Calculated properties

the gas-phase oxidative addition Rh(acac) + Cl2 → Rh(acac)Cl2, acac: acetylacetonate | PW6B95-D3(BJ)//ωB97X-D3(BJ) (remark: the same calculation in ωB97M-V missed its lab check on transition metals' reaction enthalpies; a ground state's spin is unsure) | enthalpy change of the reaction at 298 K -318.5 kJ mol⁻¹
the gas-phase protolysis Al(C2H5)(CH3O)2 + CH3OH → Al(CH3O)3 + C2H6 | ωB97M-V//ωB97X-D3(BJ) | enthalpy change of the reaction at 298 K -134.9 kJ mol⁻¹ | Gibbs free energy of reaction at 100 °C and 1 bar -126.7 kJ mol⁻¹ | Gibbs free energy of reaction at 200 °C and 1 bar -124.1 kJ mol⁻¹ | Gibbs free energy of reaction at 300 °C and 1 bar -121.4 kJ mol⁻¹ | Gibbs free energy of reaction at 400 °C and 1 bar -118.5 kJ mol⁻¹
reaction of SiH(CH₃)(NH₂)₂ with NH₃ to form SiH(NH₂)₃ and CH₄ in the gas phase | PW6B95-D3(BJ)//ωB97X-D3(BJ) | enthalpy change of the reaction at 298 K -71.3 kJ mol⁻¹
gas-phase SnCl₂ + HN(CH₃)₂ ⟶ Sn(N(CH₃)₂)Cl + HCl | PBE0-D3(BJ)//ωB97X-D3(BJ) | enthalpy change of the reaction at 298 K 72.9 kJ mol⁻¹
the gas-phase ligand exchange Pt(CH3)2(CO)2 + SiCl(CH3)3 → Pt(CH3)Cl(CO)2 + Si(CH3)4 | CCSD(T)//ωB97X-D3(BJ) (remark: not checked against measurements) | enthalpy change of the reaction at 298 K 15.1 kJ mol⁻¹
the gas-phase protolysis BBr2OH + H2O → BBr(OH)2 + HBr | ωB97M-V//ωB97X-D3(BJ) | enthalpy change of the reaction at 298 K -65.3 kJ mol⁻¹ | Gibbs free energy of reaction at 100 °C and 1 bar -59.7 kJ mol⁻¹ | Gibbs free energy of reaction at 200 °C and 1 bar -58.2 kJ mol⁻¹ | Gibbs free energy of reaction at 300 °C and 1 bar -56.7 kJ mol⁻¹ | Gibbs free energy of reaction at 400 °C and 1 bar -55.3 kJ mol⁻¹
gas-phase formation of SiF₃I and SiH₂FI from SiF₄ and SiH₂I₂ via ligand exchange | CCSD(T)//ωB97X-D3(BJ) (remark: not checked against measurements) | enthalpy change of the reaction at 298 K 31.8 kJ mol⁻¹
gas-phase protolysis TaH3Cp2 + CH3SH → TaH2(CH3S)Cp2 + H2 | r2SCAN-D4//ωB97X-D3(BJ) (remark: the same calculation in ωB97M-V missed its lab check on transition metals' reaction enthalpies) | enthalpy change of the reaction at 298 K -50.9 kJ mol⁻¹
gas-phase ligand exchange Ti(N(CH3)2)3Cp + Al(CH3)3 → Ti(N(CH3)2)2(CH3)Cp + Al(N(CH3)2)(CH3)2 | PBE0-D3(BJ)//ωB97X-D3(BJ) (remark: not checked against measurements) | enthalpy change of the reaction at 298 K -2.6 kJ mol⁻¹
the gas-phase oxidative addition Rh(Me-amd)(CO) + CH4 → RhH(Me-amd)(CH3)(CO), Me-amd: N,N'-dimethylacetamidinate | PW6B95-D3(BJ)//ωB97X-D3(BJ) (remark: the same calculation in ωB97M-V missed its lab check on transition metals' reaction enthalpies) | enthalpy change of the reaction at 298 K -7.8 kJ mol⁻¹
SiH₂I₂ + SiHCl → SiH₂ISiHClI (insertion, gas phase) | CCSD(T)//ωB97X-D3(BJ) | enthalpy change of the reaction at 298 K -193.6 kJ mol⁻¹
ScBr₃ + SiF₂ → Sc(SiBrF₂)Br₂ (insertion, gas phase) | ωB97M-V//ωB97X-D3(BJ) (remark: this method missed its lab check on transition metals' reaction enthalpies; a species has a lower isomer; the bond is only partly broken in the product) | enthalpy change of the reaction at 298 K -68.8 kJ mol⁻¹ | Gibbs free energy of reaction at 100 °C and 1 bar -9.8 kJ mol⁻¹ | Gibbs free energy of reaction at 200 °C and 1 bar 6.6 kJ mol⁻¹ | Gibbs free energy of reaction at 300 °C and 1 bar 22.9 kJ mol⁻¹ | Gibbs free energy of reaction at 400 °C and 1 bar 39.1 kJ mol⁻¹
protolytic cleavage of a ligand from InCl₃ by CH₃CH(CH₃)OH yielding In(CH₃CH(CH₃)O)Cl₂ and HCl in the gas phase | PBE0-D3(BJ)//ωB97X-D3(BJ) | enthalpy change of the reaction at 298 K 76.0 kJ mol⁻¹
vapor-phase conversion of SiH₂I₂ and CF₃ into SiHI₂ and CHF₃ by an abstraction mechanism | PW6B95-D3(BJ)//ωB97X-D3(BJ) | enthalpy change of the reaction at 298 K -81.5 kJ mol⁻¹
the gas-phase protolysis BBr2OCH3 + CH3OH → BBr(OCH3)2 + HBr | PBE0-D3(BJ)//ωB97X-D3(BJ) | enthalpy change of the reaction at 298 K -60.8 kJ mol⁻¹
reaction of BH₂CH₃ with H₂ to form BH₃ and CH₄ in the gas phase | PBE0-D3(BJ)//ωB97X-D3(BJ) | enthalpy change of the reaction at 298 K 0.8 kJ mol⁻¹
gas-phase ligand exchange Mo((CH3)3CN)2(N(CH3)2)2 + AlH3 → MoH((CH3)3CN)2(N(CH3)2) + AlH2(N(CH3)2) | ωB97M-V//ωB97X-D3(BJ) (remark: not checked against measurements) | enthalpy change of the reaction at 298 K -50.3 kJ mol⁻¹ | Gibbs free energy of reaction at 100 °C and 1 bar -56.3 kJ mol⁻¹ | Gibbs free energy of reaction at 200 °C and 1 bar -59.1 kJ mol⁻¹ | Gibbs free energy of reaction at 300 °C and 1 bar -62.0 kJ mol⁻¹ | Gibbs free energy of reaction at 400 °C and 1 bar -65.1 kJ mol⁻¹
gas-phase reaction Hf(CH3)2Cp2 + Si(OH)3(Si(OH)3) → Hf(Si(OH)3)(CH3)Cp2 + Si(OH)3(CH3), second reactant: a molecular model of an oxygen vacancy, which is an Si-Si bond; surface modeled: silica | PW6B95-D3(BJ)//ωB97X-D3(BJ) (remark: not checked against measurements) | enthalpy change of the reaction at 298 K -47.1 kJ mol⁻¹
gas-phase protolysis Pt(CH3O)(CH3)(cod) + CH3OH → Pt(CH3O)2(cod) + CH4, cod: 1,5-cyclooctadiene | r2SCAN-D4//ωB97X-D3(BJ) (remark: the same calculation in ωB97M-V missed its lab check on transition metals' reaction enthalpies) | enthalpy change of the reaction at 298 K -24.8 kJ mol⁻¹
gas-phase formation of Pt(CH₃)F₅ and Ga(CH₃)₂F from PtF₆ and Ga(CH₃)₃ via ligand exchange | CCSD(T)//ωB97X-D3(BJ) (remark: not checked against measurements; a large T1 diagnostic; a species has a lower, rearranged form; strong spin-orbit coupling is left out; a species is a high-lying triplet, not what would really form) | enthalpy change of the reaction at 298 K -231.3 kJ mol⁻¹
gas-phase protolysis Ru(acac)2(CO)2 + N2H4 → Ru(NH2NH)(acac)(CO)2 + Hacac, Hacac: acetylacetone (enol), acac: acetylacetonate | ωB97M-V//ωB97X-D3(BJ) (remark: this method missed its lab check on transition metals' reaction enthalpies) | enthalpy change of the reaction at 298 K 70.7 kJ mol⁻¹ | Gibbs free energy of reaction at 100 °C and 1 bar 60.4 kJ mol⁻¹ | Gibbs free energy of reaction at 200 °C and 1 bar 57.0 kJ mol⁻¹ | Gibbs free energy of reaction at 300 °C and 1 bar 53.5 kJ mol⁻¹ | Gibbs free energy of reaction at 400 °C and 1 bar 49.9 kJ mol⁻¹
gas-phase reaction MoO2(acac)2 + cyclo[NHSiH2NHSiH2] → MoO2(cyclo[NSiH2NHSiH2])(acac) + Hacac, second reactant: a molecular model of a silazane ring of two Si; surface modeled: silicon nitride; Hacac: acetylacetone (enol), acac: acetylacetonate | PBE0-D3(BJ)//ωB97X-D3(BJ) (remark: not checked against measurements; a structure keeps a stray imaginary mode) | enthalpy change of the reaction at 298 K 25.8 kJ mol⁻¹
gas-phase addition MoO₂(acac)2 + HCHO -> Mo(HCOO)(acac)2(OH), where acac is acetylacetonate, acac: acetylacetonate | PBE0-D3(BJ)//ωB97X-D3(BJ) (remark: not checked against measurements) | enthalpy change of the reaction at 298 K -116.7 kJ mol⁻¹
reaction of MoF₆ with HBr to form MoBrF₅ and HF in the gas phase | PW6B95-D3(BJ)//ωB97X-D3(BJ) (remark: the same calculation in ωB97M-V missed its lab check on transition metals' reaction enthalpies) | enthalpy change of the reaction at 298 K 22.2 kJ mol⁻¹